We ran rSCAN on rhombohedral SrGeTe2 (#166) (lattice parameters set to CaGeTe2 values) and found that its calculated minimum vertical band gap is 1.869 eV.

When orthorhombic Ge2SiN4 (#74) (-1.5% equibiaxial strain in (001)) is calculated with AK13, the calculated minimum vertical band gap is 3.491 eV.